Computed values

We ran PET-OMAD-S (machine-learned potential) on K4SeS3 (P3m1) and found that its transverse sound velocity vt of the polycrystalline aggregate is 2.050 km s⁻¹ and its θD from the mean sound velocity is 218.3 K.
We ran PET-MAD-S 1.6 (machine-learned potential) on Ga2Ti6BC (Fm-3m) and found that its transverse sound velocity vt of the polycrystalline aggregate is 3.809 km s⁻¹ and its θD from the mean sound velocity is 515.4 K.
We ran DFT-PBEsol on AlCuCa (I4/mmm) and found that its transverse sound velocity vt of the polycrystalline aggregate is 3.144 km s⁻¹ and its θD from the mean sound velocity is 375.7 K.
We ran PET-MAD-S 1.6 (machine-learned potential) on ordered Cd0.5Mg0.5S0.25Te0.25Se0.5 (Amm2) and found that its transverse sound velocity vt of the polycrystalline aggregate is 1.942 km s⁻¹ and its θD from the mean sound velocity is 213.4 K.
When Y2AgGe (Amm2) is calculated with DFT-PBEsol, the transverse sound velocity vt of the polycrystalline aggregate is 2.534 km s⁻¹ and the θD from the mean sound velocity is 294.1 K.
We ran DFT-PBEsol on BaTiV2O8 (C2/m) and found that its transverse sound velocity vt of the polycrystalline aggregate is 2.763 km s⁻¹ and its θD from the mean sound velocity is 369.5 K.
We ran PET-MAD-S 1.6 (machine-learned potential) on Ba2CuAgGe6 (Amm2) and found that its transverse sound velocity vt of the polycrystalline aggregate is 2.047 km s⁻¹ and its θD from the mean sound velocity is 242.6 K.
When ordered Al0.25In0.75P0.75As0.25 (Pm) is calculated with DFT-r2SCAN, the transverse sound velocity vt of the polycrystalline aggregate is 2.832 km s⁻¹ and the θD from the mean sound velocity is 321.7 K.
We ran PET-OMat-S (machine-learned potential) on ordered SrPdAuSi0.5Ge1.5 (C2) and found that its transverse sound velocity vt of the polycrystalline aggregate is 1.865 km s⁻¹ and its θD from the mean sound velocity is 226.4 K.
We ran PBEsol+D4 on Al2NP (P-4m2) and found that its transverse sound velocity vt of the polycrystalline aggregate is 4.670 km s⁻¹ and its θD from the mean sound velocity is 637.4 K.
We ran SevenNet-l3i5 (machine-learned potential) on Pt6Nb2TaMg3 (Cmmm) and found that its transverse sound velocity vt of the polycrystalline aggregate is 1.789 km s⁻¹ and its θD from the mean sound velocity is 234.6 K.
We ran DFT-PBEsol on Co2Ru3Nb (P-6m2) and found that its transverse sound velocity vt of the polycrystalline aggregate is 2.741 km s⁻¹ and its θD from the mean sound velocity is 390.1 K.
When Al3NP2 (Imm2) is calculated with DFT (LDA), the transverse sound velocity vt of the polycrystalline aggregate is 4.700 km s⁻¹ and the θD from the mean sound velocity is 616.9 K.
We ran SevenNet-0 (machine-learned potential) on Pt3Ir6Zr2Hf (C2/m) and found that its transverse sound velocity vt of the polycrystalline aggregate is 1.746 km s⁻¹ and its θD from the mean sound velocity is 233.5 K.
When ordered Na2Al0.5In0.5I3 (C2/m) is calculated with PET-OMat-S (machine-learned potential), the transverse sound velocity vt of the polycrystalline aggregate is 1.377 km s⁻¹ and the θD from the mean sound velocity is 137.2 K.
When ordered Sc0.6In0.4N (Immm) is calculated with DFT-r2SCAN, the transverse sound velocity vt of the polycrystalline aggregate is 4.594 km s⁻¹ and the θD from the mean sound velocity is 663.1 K.
We ran DFT-PBEsol on LaGeN2F (Cmcm) and found that its transverse sound velocity vt of the polycrystalline aggregate is 2.082 km s⁻¹ and its θD from the mean sound velocity is 279.2 K.
When Ni4Lu3YSb4 (P-43m) is calculated with DFT-PBEsol, the transverse sound velocity vt of the polycrystalline aggregate is 2.678 km s⁻¹ and the θD from the mean sound velocity is 326.4 K.
When CdCu2SiS3Se (Cm) is calculated with DFT-PBEsol, the transverse sound velocity vt of the polycrystalline aggregate is 2.490 km s⁻¹ and the θD from the mean sound velocity is 309.7 K.
We ran PET-OMAD-S (machine-learned potential) on TaW2N3 (R32) and found that its transverse sound velocity vt of the polycrystalline aggregate is 3.146 km s⁻¹ and its θD from the mean sound velocity is 481.2 K.
We ran PET-OMAD-S (machine-learned potential) on InTlBr2Cl (P1) and found that its transverse sound velocity vt of the polycrystalline aggregate is 0.989 km s⁻¹ and its θD from the mean sound velocity is 102.8 K.
We ran DFT-PBEsol on Co3RuY2 (R-3m) and found that its transverse sound velocity vt of the polycrystalline aggregate is 2.237 km s⁻¹ and its θD from the mean sound velocity is 302.8 K.
When MoCrV10 (C2/m) is calculated with MACE-MPA-0 (machine-learned potential), the transverse sound velocity vt of the polycrystalline aggregate is 2.493 km s⁻¹ and the θD from the mean sound velocity is 354.3 K.
When Sn4Se7S (R3m) is calculated with MACE-MPA-0 (machine-learned potential), the transverse sound velocity vt of the polycrystalline aggregate is 1.911 km s⁻¹ and the θD from the mean sound velocity is 209.6 K.
We ran revPBE0 on ordered Mg0.25Zn0.25Cd0.5Te (Cm) and found that its transverse sound velocity vt of the polycrystalline aggregate is 1.780 km s⁻¹ and its θD from the mean sound velocity is 183.3 K.
When Zn3Au2CuLa3Mg3 (Imm2) is calculated with PET-OMat-S (machine-learned potential), the transverse sound velocity vt of the polycrystalline aggregate is 1.384 km s⁻¹ and the θD from the mean sound velocity is 165.7 K.
When PbSr3S4 (Pm-3m) is calculated with PET-OMAD-S (machine-learned potential), the transverse sound velocity vt of the polycrystalline aggregate is 2.530 km s⁻¹ and the θD from the mean sound velocity is 281.0 K.
When MgHgZnTe3 (Pmm2) is calculated with DFT-PBEsol, the transverse sound velocity vt of the polycrystalline aggregate is 1.621 km s⁻¹ and the θD from the mean sound velocity is 170.9 K.
We ran DFT-PBEsol on AgYSr2Se4 (P2/m) and found that its transverse sound velocity vt of the polycrystalline aggregate is 2.153 km s⁻¹ and its θD from the mean sound velocity is 241.2 K.
When PNSe (I2_12_12_1) is calculated with DFT-PBEsol, the transverse sound velocity vt of the polycrystalline aggregate is 2.704 km s⁻¹ and the θD from the mean sound velocity is 329.9 K.
We ran DFT-HSE06 on Pb5Sn3Ir4 (P-43m) and found that its transverse sound velocity vt of the polycrystalline aggregate is 1.488 km s⁻¹ and its θD from the mean sound velocity is 175.8 K.
We ran GFN1-xTB (tight binding) on B5P2As2Sb (R3m) and found that its transverse sound velocity vt of the polycrystalline aggregate is 4.941 km s⁻¹ and its θD from the mean sound velocity is 685.1 K.